Computed values

Mg29Zn8Sc2O40 [Pmm2]; r2SCAN meta-GGA; formation energy per atom -2.7 eV/atom
CrAlSb2 [Imm2]; HSE06+D3; formation energy per atom -0.1 eV/atom